formula, symmetry, method, result, expt.
Ge2 Hf2 Nb1, No. 127, r2SCAN+rVV10, density 11.08 g/cm³; energy relative to competing phases -6 meV atom⁻¹; E_coh 6.43 eV per atom; D(EF) 0.36 per eV per atom, -
O9 Ra3 Se2, No. 194, r2SCAN, density 7.68 g/cm³; energy relative to competing phases 113 meV atom⁻¹; E_coh 4.31 eV per atom, -
hcp elemental silver, -, r2SCAN, density 10.33 g/cm³; energy relative to competing phases 5 meV atom⁻¹; E_coh 2.86 eV per atom; D(EF) 0.28 per eV per atom, "Ag (Fm-3m): density = 10.5 g/cm³ (pure), cohesive energy = 284.9 kJ/mol (heat of sublimation)"
Cu6 Mo1 Se8 Ti1, No. 111, r2SCANh, density 5.46 g/cm³; energy relative to competing phases -20 meV atom⁻¹, -